Relaxed structures from a DFT study of CH2CH(CH2)O adsorbed on Ir(100)

They can include metastable forms and reference structures, such as a clean host or a free molecule. Learned potentials proposed many of the starting structures, and made any amorphous part.

A slab (C3H5Ir80O), relaxed in rev-vdW-DF2 with the first 48 atoms held:
89
Lattice="10.9144 0 0 0 10.9144 0 0 0 25" pbc="T T F"
Ir 0 0 6
Ir 2.729 0 6
Ir 5.457 0 6
Ir 8.186 0 6
Ir 0 2.729 6
Ir 2.729 2.729 6
Ir 5.457 2.729 6
Ir 8.186 2.729 6
Ir 0 5.457 6
Ir 2.729 5.457 6
Ir 5.457 5.457 6
Ir 8.186 5.457 6
Ir 0 8.186 6
Ir 2.729 8.186 6
Ir 5.457 8.186 6
Ir 8.186 8.186 6
Ir 1.364 1.364 7.929
Ir 4.093 1.364 7.929
Ir 6.822 1.364 7.929
Ir 9.55 1.364 7.929
Ir 1.364 4.093 7.929
Ir 4.093 4.093 7.929
Ir 6.822 4.093 7.929
Ir 9.55 4.093 7.929
Ir 1.364 6.822 7.929
Ir 4.093 6.822 7.929
Ir 6.822 6.822 7.929
Ir 9.55 6.822 7.929
Ir 1.364 9.55 7.929
Ir 4.093 9.55 7.929
Ir 6.822 9.55 7.929
Ir 9.55 9.55 7.929
Ir 0 0 9.859
Ir 2.729 0 9.859
Ir 5.457 0 9.859
Ir 8.186 0 9.859
Ir 0 2.729 9.859
Ir 2.729 2.729 9.859
Ir 5.457 2.729 9.859
Ir 8.186 2.729 9.859
Ir 0 5.457 9.859
Ir 2.729 5.457 9.859
Ir 5.457 5.457 9.859
Ir 8.186 5.457 9.859
Ir 0 8.186 9.859
Ir 2.729 8.186 9.859
Ir 5.457 8.186 9.859
Ir 8.186 8.186 9.859
Ir 4.095 1.364 11.82
Ir 6.822 1.361 11.812
Ir 9.548 1.364 11.82
Ir 1.364 4.089 11.836
Ir 4.079 4.099 11.835
Ir 6.822 4.094 11.809
Ir 9.564 4.099 11.835
Ir 1.364 6.825 11.822
Ir 4.082 6.812 11.83
Ir 6.822 6.829 11.806
Ir 9.561 6.813 11.83
Ir 4.099 9.549 11.809
Ir 6.821 9.548 11.812
Ir 9.544 9.549 11.809
Ir 1.364 9.557 11.812
Ir 1.364 1.375 11.851
Ir 5.473 2.724 13.631
Ir 8.17 2.724 13.631
Ir 5.476 5.462 13.636
Ir 8.167 5.462 13.636
Ir 2.731 8.203 13.633
Ir 5.46 8.188 13.639
Ir 8.183 8.188 13.639
Ir 10.912 8.203 13.633
Ir 2.734 10.9 13.637
Ir 5.459 10.911 13.636
Ir 8.184 10.911 13.636
Ir 10.909 10.9 13.637
Ir 2.752 2.724 13.69
Ir 10.891 2.724 13.691
Ir 2.786 5.473 13.703
Ir 10.857 5.473 13.703
O 1.365 5.239 15.238
C 0.114 3.18 15.747
C 2.617 3.18 15.746
C 1.365 3.99 16.02
H 3.522 3.711 16.072
H 10.122 3.71 16.073
H 0.17 2.216 16.277
H 2.56 2.216 16.277
H 1.365 4.349 17.072

A slab (C3H5Ir80O), relaxed in rev-vdW-DF2 with the first 48 atoms held:
89
Lattice="10.9144 0 0 0 10.9144 0 0 0 25" pbc="T T F"
Ir 0 0 6
Ir 2.729 0 6
Ir 5.457 0 6
Ir 8.186 0 6
Ir 0 2.729 6
Ir 2.729 2.729 6
Ir 5.457 2.729 6
Ir 8.186 2.729 6
Ir 0 5.457 6
Ir 2.729 5.457 6
Ir 5.457 5.457 6
Ir 8.186 5.457 6
Ir 0 8.186 6
Ir 2.729 8.186 6
Ir 5.457 8.186 6
Ir 8.186 8.186 6
Ir 1.364 1.364 7.929
Ir 4.093 1.364 7.929
Ir 6.822 1.364 7.929
Ir 9.55 1.364 7.929
Ir 1.364 4.093 7.929
Ir 4.093 4.093 7.929
Ir 6.822 4.093 7.929
Ir 9.55 4.093 7.929
Ir 1.364 6.822 7.929
Ir 4.093 6.822 7.929
Ir 6.822 6.822 7.929
Ir 9.55 6.822 7.929
Ir 1.364 9.55 7.929
Ir 4.093 9.55 7.929
Ir 6.822 9.55 7.929
Ir 9.55 9.55 7.929
Ir 0 0 9.859
Ir 2.729 0 9.859
Ir 5.457 0 9.859
Ir 8.186 0 9.859
Ir 0 2.729 9.859
Ir 2.729 2.729 9.859
Ir 5.457 2.729 9.859
Ir 8.186 2.729 9.859
Ir 0 5.457 9.859
Ir 2.729 5.457 9.859
Ir 5.457 5.457 9.859
Ir 8.186 5.457 9.859
Ir 0 8.186 9.859
Ir 2.729 8.186 9.859
Ir 5.457 8.186 9.859
Ir 8.186 8.186 9.859
Ir 1.369 1.362 11.814
Ir 4.099 1.359 11.809
Ir 6.824 1.368 11.827
Ir 9.545 1.371 11.833
Ir 4.085 4.092 11.804
Ir 6.821 4.087 11.818
Ir 9.555 4.089 11.831
Ir 1.352 6.814 11.834
Ir 4.088 6.833 11.801
Ir 6.831 6.816 11.816
Ir 1.37 9.547 11.807
Ir 9.545 9.549 11.813
Ir 4.098 9.552 11.81
Ir 6.82 9.555 11.814
Ir 1.344 4.103 11.857
Ir 9.561 6.799 11.851
Ir 5.457 0.001 13.639
Ir 8.182 0.003 13.643
Ir 2.748 2.724 13.629
Ir 5.445 2.729 13.634
Ir 2.756 5.463 13.634
Ir 5.424 5.464 13.622
Ir 0.003 8.211 13.639
Ir 2.732 8.191 13.637
Ir 5.454 8.189 13.636
Ir 8.18 8.204 13.637
Ir 0.005 10.896 13.627
Ir 2.734 10.912 13.634
Ir 0.021 2.674 13.678
Ir 8.197 2.75 13.706
Ir 0.014 5.471 13.734
Ir 8.111 5.505 13.693
C 8.478 3.95 15.453
H 8.054 5.056 15.525
O 10.583 5.22 15.638
C 10.742 2.819 15.761
H 7.754 3.487 16.148
C 9.9 4.054 16.06
H 10.265 1.912 16.161
H 0.832 2.927 16.199
H 9.795 4.174 17.161
